DFT results

trigonal Cu5CdO6 (P3m1, No. 156), at a pressure of 8 GPa
functional: DFT-LDA
remark: doubtful
magnetic moment per atom: 0.00 μB/atom

tetragonal Ta2Ni2SrO7 (I4/mmm, No. 139)
functional: PBE+U
magnetic moment per atom: 0.17 μB/atom